Simulation summary

According to HSE06, a sheet of MnAsSe4 in C2/m (2 layers) has a calculated band gap of 0.0 eV.